WC gives Sr2ZnPBi in Cmc2_1 a theoretical gap between filled and empty levels of 0.000 eV.
HSE06+D3(BJ) gives a Cd_{In} center in InGaSe3 in P2_1/m (on 1 of 8 sublattice sites) a theoretical gap between filled and empty levels of 0.000 eV.